amorphous In-Ga-O with In:Ga = 1:2, O atom (bonded to 1 In and 2 Ga; 2.44 Å from the defect) at interstitial H (charge -1; as a hydroxyl; nearest metals Ga at 2.3 Å, Ga at 2.5 Å, In at 2.5 Å, Ga at 2.9 Å and In at 3.0 Å) / LAK on r2SCAN geometries (remark: such values missed their lab check; a learned potential made the glass; metals trap two of the electrons, and in HSE06 such forms are almost never as stable as charge +1; includes a lasting rearrangement of the glass; the sign means little, as η is near 1) / ¹⁷O NMR quadrupolar coupling parameter C_Q -2.96 MHz
amorphous phase of In-Ga-Zn-O with 1:2:1 cation stoichiometry, O atom (neighbours Ga at 1.85 Å (which has 4 O), Zn at 1.92 Å (4 O), In at 2.06 Å (4 O); 3.04 Å from the defect) at an O vacancy holding one H (charge +1; as H on metal; the missing O was bonded to 1 In, 1 Ga and 1 Zn; nearest metals Zn at 2.0 Å, Ga at 2.0 Å, In at 2.9 Å, Ga at 3.1 Å and Ga at 3.2 Å) / HSE06 on r2SCAN geometries (remark: such values missed their lab check; a learned potential made the glass) / ¹⁷O NMR quadrupolar coupling parameter C_Q 6.05 MHz / electric field gradient asymmetry parameter 0.64
amorphous phase of In-Ga-Zn-O with 3:2:1 cation stoichiometry, O atom (bonded to 1 In and 2 Ga; 2.97 Å from the defect) at an O vacancy holding one H (charge -1; as H on metal; the missing O was bonded to 1 In, 1 Ga and 1 Zn; nearest metals In at 1.7 Å, Ga at 1.8 Å, Ga at 2.7 Å, Ga at 3.1 Å and In at 3.7 Å) / LAK on r2SCAN geometries (remark: such values missed their lab check; a learned potential made the glass; metals trap two of the electrons, and in HSE06 such forms are almost never as stable as charge +1; includes a lasting rearrangement of the glass) / ¹⁷O NMR quadrupolar coupling parameter C_Q 4.92 MHz
amorphous Ga-Zn-O with Ga:Zn = 5:1, O atom (bonded to 1 Ga and 3 Zn at 1.84 to 2.16 Å), melt-quench model no. 6, without defects / LAK on r2SCAN geometries (remark: such values missed their lab check; a learned potential made the glass) / ¹⁷O NMR quadrupolar coupling parameter C_Q -2.58 MHz
amorphous Ga-Zn-O with Ga:Zn = 1:1, O atom (bonded to 3 Ga; 2.50 Å from the defect) at interstitial H (charge -1; as H on metal; nearest metals Zn at 1.6 Å, Ga at 2.1 Å, Ga at 2.4 Å, Zn at 3.0 Å and Zn at 3.1 Å) / r2SCAN (remark: such values missed their lab check; a learned potential made the glass; usually not the lowest form at this charge) / ¹⁷O NMR quadrupolar coupling parameter C_Q 5.95 MHz / electric field gradient asymmetry parameter 0.14
amorphous phase of In-Ga-Zn-O with 2:3:1 cation stoichiometry, O atom (bonded to 3 Ga and 1 Zn; 3.26 Å from the defect) at an O vacancy (charge +2; the missing O was bonded to 1 In, 1 Ga and 1 Zn; nearest metals Zn at 1.7 Å, Ga at 1.9 Å, In at 2.3 Å, Ga at 3.5 Å and Ga at 3.8 Å) / r2SCAN (remark: such values missed their lab check; a learned potential made the glass; the sign means little, as η is near 1) / ¹⁷O NMR quadrupolar coupling parameter C_Q -3.30 MHz / electric field gradient asymmetry parameter 0.93
amorphous phase of In-Ga-Zn-O with 10:1:1 cation stoichiometry, O atom (of a hydroxyl; neighbours In at 2.13 Å (which has 5 O), In at 2.16 Å (6 O); H at 0.986 Å; 0.99 Å from the defect) at interstitial H (charge -1; as a hydroxyl; nearest metals In at 2.4 Å, In at 2.5 Å, In at 2.7 Å, In at 2.9 Å and Ga at 3.2 Å) / r2SCAN (remark: such values missed their lab check; a learned potential made the glass; it may ionize in a larger cell; metals trap two of the electrons, and in HSE06 such forms are almost never as stable as charge +1; includes a lasting rearrangement of the glass) / ¹⁷O NMR quadrupolar coupling parameter C_Q -4.18 MHz / electric field gradient asymmetry parameter 0.65
amorphous In-Ga-O with In:Ga = 1:1, O atom (bonded to 1 In and 2 Ga; 3.04 Å from the defect) at an O vacancy (charge 0; the missing O was bonded to 3 Ga; nearest metals Ga at 1.4 Å, Ga at 1.9 Å, Ga at 2.3 Å, In at 3.4 Å and Ga at 3.7 Å) / r2SCAN (remark: such values missed their lab check; a learned potential made the glass) / ¹⁷O NMR quadrupolar coupling parameter C_Q 5.01 MHz / electric field gradient asymmetry parameter 0.64
amorphous In-Ga-Zn oxide (In:Ga:Zn = 4:1:1), O atom (bonded to 3 In and 1 Zn; 3.87 Å from the defect) at interstitial H (charge -1; as H on metal; nearest metals In at 1.8 Å, In at 3.1 Å, In at 3.4 Å, In at 3.5 Å and In at 3.5 Å) / LAK on r2SCAN geometries (remark: such values missed their lab check; a learned potential made the glass; usually not the lowest form at this charge; the sign means little, as η is near 1) / ¹⁷O NMR quadrupolar coupling parameter C_Q -1.67 MHz
amorphous phase of In-Ga-Zn-O with 5:1:3 cation stoichiometry, O atom (bonded to 1 In, 1 Ga and 1 Zn at 1.79 to 2.10 Å), melt-quench model no. 5, without defects / r2SCAN with semicore states (remark: such values missed their lab check; a learned potential made the glass) / ¹⁷O NMR quadrupolar coupling parameter C_Q 4.49 MHz
amorphous In-Ga-Zn oxide (In:Ga:Zn = 2:1:2), O atom (bonded to 2 In and 1 Zn at 1.93 to 2.20 Å), defect-free, quenched sample 6 / LAK on r2SCAN geometries (remark: such values missed their lab check; a learned potential made the glass) / ¹⁷O NMR quadrupolar coupling parameter C_Q 5.16 MHz
amorphous phase of In-Ga-Zn-O with 3:1:2 cation stoichiometry, O atom (bonded to 3 In and 1 Zn; 3.11 Å from the defect) at an O vacancy with one H 4.0 Å away (charge -1; as H on metal; the missing O was bonded to 2 In and 2 Zn; the metals nearest to the vacant site are In at 1.3 Å, In at 1.7 Å, In at 2.8 Å, Zn at 3.8 Å and Ga at 3.8 Å) / HSE06 on r2SCAN geometries (remark: such values missed their lab check; a learned potential made the glass; metals trap two of the electrons, and in HSE06 such forms are almost never as stable as charge +1; the sign means little, as η is near 1) / ¹⁷O NMR quadrupolar coupling parameter C_Q 1.82 MHz
amorphous In-Zn-O with In:Zn = 1:2, O atom (bonded to 1 In and 3 Zn; to 1 In and 4 Zn without the defect; 3.60 Å from the defect) at interstitial H (charge -1; as a hydroxyl; nearest metals Zn at 2.4 Å, Zn at 2.5 Å, Zn at 2.5 Å, Zn at 2.5 Å and In at 3.1 Å) / LAK on r2SCAN geometries (remark: such values missed their lab check; a learned potential made the glass; it may ionize in a larger cell; metals trap two of the electrons, and in HSE06 such forms are almost never as stable as charge +1; includes a lasting rearrangement of the glass) / ¹⁷O NMR quadrupolar coupling parameter C_Q -1.99 MHz
amorphous In-Ga-O with In:Ga = 1:5, O atom (bonded to 3 Ga; 3.83 Å from the defect) at interstitial H (charge -1; as a hydroxyl; nearest metals Ga at 2.6 Å, In at 2.7 Å, Ga at 2.8 Å, Ga at 3.1 Å and Ga at 3.2 Å) / r2SCAN (remark: such values missed their lab check; a learned potential made the glass; metals trap two of the electrons, and in HSE06 such forms are almost never as stable as charge +1; includes a lasting rearrangement of the glass) / ¹⁷O NMR quadrupolar coupling parameter C_Q 5.46 MHz / electric field gradient asymmetry parameter 0.67
amorphous phase of In-Ga-Zn-O with 3:1:1 cation stoichiometry, O atom (bonded to 3 In; 3.53 Å from the defect) at an O vacancy holding one H (charge +1; as H on metal; the missing O was bonded to 2 In and 2 Zn; nearest metals Zn at 1.5 Å, In at 2.2 Å, In at 2.3 Å, Zn at 2.3 Å and Zn at 3.4 Å) / r2SCAN (remark: such values missed their lab check; a learned potential made the glass) / ¹⁷O NMR quadrupolar coupling parameter C_Q 5.09 MHz / electric field gradient asymmetry parameter 0.42
amorphous In-Ga-O with In:Ga = 2:1, O atom (bonded to 1 In and 2 Ga at 1.91 to 2.10 Å), melt-quench model no. 4, without defects / r2SCAN with semicore states (remark: such values missed their lab check; a learned potential made the glass) / ¹⁷O NMR quadrupolar coupling parameter C_Q 4.38 MHz
melt-quenched amorphous InGaZnO4 (quench rate 270 K/ps), O atom (bonded to 2 Ga and 1 Zn; 3.34 Å from the defect) at interstitial H (charge +1; as a hydroxyl; nearest metals Zn at 2.3 Å, Zn at 2.5 Å, Ga at 2.7 Å, Ga at 3.0 Å and In at 3.0 Å) / HSE06 on r2SCAN geometries (remark: such values missed their lab check; a learned potential made the glass) / ¹⁷O NMR quadrupolar coupling parameter C_Q 5.16 MHz
amorphous In-Zn-O with In:Zn = 2:1, O atom (bonded to 2 In and 2 Zn; 2.60 Å from the defect) at an O vacancy holding two H (charge 0; as two H on metals; the missing O was bonded to 4 In; nearest metals In at 2.1 Å, In at 2.3 Å, In at 2.4 Å, In at 2.8 Å and Zn at 3.7 Å) / r2SCAN (remark: such values missed their lab check; a learned potential made the glass) / ¹⁷O NMR quadrupolar coupling parameter C_Q 3.13 MHz / electric field gradient asymmetry parameter 0.85
amorphous phase of In-Ga-Zn-O with 1:3:6 cation stoichiometry, O atom (bonded to 1 In, 1 Ga and 2 Zn; 2.95 Å from the defect) at an O vacancy holding two H (charge +2; as one H on metal and a hydroxyl; the missing O was bonded to 1 Ga and 3 Zn; nearest metals Ga at 1.6 Å, Zn at 2.1 Å, Zn at 2.1 Å, Zn at 2.6 Å and In at 3.4 Å) / r2SCAN (remark: such values missed their lab check; a learned potential made the glass) / ¹⁷O NMR quadrupolar coupling parameter C_Q 3.10 MHz / electric field gradient asymmetry parameter 0.69
amorphous Ga-Zn-O with Ga:Zn = 2:1, O atom (bonded to 2 Ga and 1 Zn; 3.58 Å from the defect) at interstitial H (charge -1; as H on metal; nearest metals Ga at 1.5 Å, Zn at 2.4 Å, Ga at 2.5 Å, Ga at 2.9 Å and Ga at 3.3 Å) / r2SCAN (remark: such values missed their lab check; a learned potential made the glass; usually not the lowest form at this charge) / ¹⁷O NMR quadrupolar coupling parameter C_Q 3.24 MHz / electric field gradient asymmetry parameter 0.60
amorphous Ga-Zn oxide (Ga:Zn = 1:2), O atom (bonded to 1 Ga and 2 Zn; 3.44 Å from the defect) at an O vacancy holding one H (charge -1; as H on metal; the missing O was bonded to 1 Ga and 3 Zn; nearest metals Zn at 1.3 Å, Ga at 1.7 Å, Zn at 2.0 Å, Zn at 2.1 Å and Zn at 3.2 Å) / r2SCAN (remark: such values missed their lab check; a learned potential made the glass; it may ionize in a larger cell; metals trap two of the electrons, and in HSE06 such forms are almost never as stable as charge +1) / ¹⁷O NMR quadrupolar coupling parameter C_Q 4.21 MHz / electric field gradient asymmetry parameter 0.58
amorphous In-Zn-O with In:Zn = 1:5, O atom (bonded to 4 Zn; 3.34 Å from the defect) at an O vacancy (charge 0; the missing O was bonded to 2 In and 2 Zn; nearest metals In at 1.7 Å, Zn at 1.9 Å, Zn at 2.1 Å, In at 2.9 Å and Zn at 3.2 Å) / HSE06 on r2SCAN geometries (remark: such values missed their lab check; a learned potential made the glass; it may ionize in a larger cell) / ¹⁷O NMR quadrupolar coupling parameter C_Q -2.10 MHz
amorphous phase of In-Ga-Zn-O with 1:1:4 cation stoichiometry, O atom (bonded to 1 In, 1 Ga and 2 Zn; 3.47 Å from the defect) at an O vacancy with one H 4.2 Å away (charge -1; as H on metal; the missing O was bonded to 4 Zn; the metals nearest to the vacant site are Zn at 1.5 Å, Zn at 1.7 Å, In at 2.1 Å, Zn at 2.7 Å and Zn at 3.3 Å) / HSE06 on r2SCAN geometries (remark: such values missed their lab check; a learned potential made the glass; it may ionize in a larger cell; metals trap two of the electrons, and in HSE06 such forms are almost never as stable as charge +1) / ¹⁷O NMR quadrupolar coupling parameter C_Q 2.56 MHz
amorphous Ga-Zn-O with Ga:Zn = 1:5, O atom (bonded to 1 Ga and 2 Zn; 3.15 Å from the defect) at an O vacancy holding one H (charge +1; as H on metal; the missing O was bonded to 4 Zn; nearest metals Zn at 1.6 Å, Zn at 2.0 Å, Zn at 2.1 Å, Zn at 2.9 Å and Zn at 3.5 Å) / HSE06 on r2SCAN geometries (remark: such values missed their lab check; a learned potential made the glass) / ¹⁷O NMR quadrupolar coupling parameter C_Q 5.31 MHz